First-principles data

| Formula | Case | Theory | Remark | Specific resistance added to the clean boundary's [fΩ m²] | Specific resistance [fΩ m²] | Mean electron reflection probability [%] | Landauer conductance per area [×10¹⁵ S/m²] |
|---|---|---|---|---|---|---|---|
| Cl at the Σ9 (114)[1-10] symmetric tilt grain boundary in bcc Mo | interstitial, 1.19 solute atoms per nm² | LAK + Landauer transport | the same calculation in r2SCAN missed its lab check on pure metals' clean boundaries | 0.117 | 1.07 | 56.0 | 0.5216 |
| O-decorated (213̄1) twin boundary of hcp-Ru | interstitial, 3.21 solute atoms/nm² | r2SCAN + Landauer transport | this method missed its lab check on pure metals' clean boundaries; may not be converged | 0.202 | 0.969 | 59.5 | 0.6139 |
| Co-decorated Σ9 (221)[11̄0] symmetric tilt grain boundary in fcc Cu | replacing Cu, 2.61 solute atoms per nm² | LDA + Landauer transport | the same calculation in r2SCAN missed its lab check on pure metals' clean boundaries; the solute hardly binds there; the solute's site lies off the boundary plane; the functionals differ widely on the added resistance; what a magnetic solute adds depends strongly on the functional; may not be converged | 0.22 | 0.462 | 34.5 | 0.7476 |